Calculated properties

[PBEsol on r2SCAN geometries] Re_W substitutional defect in amorphous W4N, sample mean, one value per site (remark: not checked against measurements; a learned potential made the glass; some hops differ from the host atom's; sites were chosen for an easy hop of the host's atom): energy gained on bringing a W vacancy from far away to a neighbouring site = -0.05 eV, relative activation energy for vacancy hopping vs W (barrier difference less binding) = 0.31 eV